r2SCAN meta-GGA run on Cu (fcc) sigma-9 (114)[1-10] symmetric tilt boundary containing Zn, solute concentration at the boundary of 1 atom/1.08 nm² (remark: not checked against measurements) finished: ΔE_seg,FS from substitutional bulk Cu, solute in as-cleaved position, negative if bound = -0.22 eV